DFT results

formula & symmetry & system & method & remark & result \\
\hline
Ru & P6$_3$/mmc & interstitial H paired with Cl sitting off-centre in the Ru vacancy, 96-site supercell & r2SCAN & not checked against measurements; may include binding to the vacancy beside Cl & binding energy (of the most stable configuration found, positive if they attract) 0.326 eV \\
Co & Fm-3m & pair of carbon and nitrogen interstitials, 108-site supercell, 4.97 Å apart, sharing no host neighbours, C beside 6 Co, N beside 6 Co & RPBE on rescaled r2SCAN geometries & not checked against measurements & binding energy (positive if they attract) -0.004 eV \\
Mo & Im-3m & Cu-C pair (Cu on Mo's site and interstitial C), 108-site supercell, 1.89 Å apart, sharing 4 host neighbours, C beside 5 Mo & RPBE on rescaled r2SCAN geometries & not checked against measurements; the interaction reaches far, so further shells and periodic images may matter & binding energy (positive if they attract) 0.629 eV \\
Cu & Fm-3m & Co_Cu-N_i pair, 108-site supercell, 1.79 Å apart, sharing 4 host neighbours, N beside 5 Cu & PBEsol on rescaled r2SCAN geometries & not checked against measurements; the functionals find different magnetic states & binding energy (positive if they attract) 0.773 eV \\